## Ba2CaGaO (space group P4/mmm)
r²SCAN results
electronic density of states near the Fermi level (within about 0.4 eV): 0.466 states/eV per atom
max. Γ phonon freq. (computed cell): 396.5 1/cm

## HfTa3Ti6Ir2 (space group R3m)
vdW-DF3-opt2 results
electronic density of states near the Fermi level (within about 0.4 eV): 0.922 states/eV per atom
mixing enthalpy with respect to R-3m Ta2Ti3Ir and R-3m Hf2Ti3Ir: 1.094 meV atom⁻¹

## IrB2 (space group Pmmn)
GGA-PBEsol results
electronic density of states near the Fermi level (within about 0.4 eV): 0.273 states/eV per atom
Hill-averaged shear modulus GH: 105.6 GPa
E_Hill: 283.1 GPa
Poisson's ratio (Voigt–Reuss–Hill average): 0.340
vL (polycrystal): 5.883 km s⁻¹
transverse acoustic velocity vT in polycrystalline form: 2.897 km s⁻¹

## FeMoAl (space group P-3m1)
LDA results
remark: not the ground state
electronic density of states near the Fermi level (within about 0.4 eV): 0.829 states/eV per atom
spin polarization ratio near the Fermi energy: 22.80 %
largest local spin magnetic moment μ_spin: 1.644 μ_B

## Sn2TiSe6 (space group C2/m)
LDA results
electronic density of states near the Fermi level (within about 0.4 eV): 0.346 states/eV per atom

## Au3C (space group R-3m)
r²SCAN results
electronic density of states near the Fermi level (within about 0.4 eV): 0.437 states/eV per atom

## Ta2AlC (space group Cm)
r²SCAN+SOC results
electronic density of states near the Fermi level (within about 0.4 eV): 0.289 states/eV per atom

## TaVCu6Zn4 (space group I4/mmm)
SCAN results
electronic density of states near the Fermi level (within about 0.4 eV): 0.459 states/eV per atom

## Sn2GePb9 (space group P3m1)
GGA-PBEsol results
electronic density of states near the Fermi level (within about 0.4 eV): 0.368 states/eV per atom

## AuSnSb (space group F-43m)
HSE results
remark: doubtful
electronic density of states near the Fermi level (within about 0.4 eV): 0.253 states/eV per atom

## ScTiB4 (space group P6/mmm), 1 + 1 superlattice
AM05 results
electronic density of states near the Fermi level (within about 0.4 eV): 0.245 states/eV per atom

## Hf8Co2MgAg (space group I4/mmm)
LDA results
electronic density of states near the Fermi level (within about 0.4 eV): 0.772 states/eV per atom
spin polarization ratio near the Fermi energy: -2.37 %
largest local spin magnetic moment μ_spin: 0.217 μ_B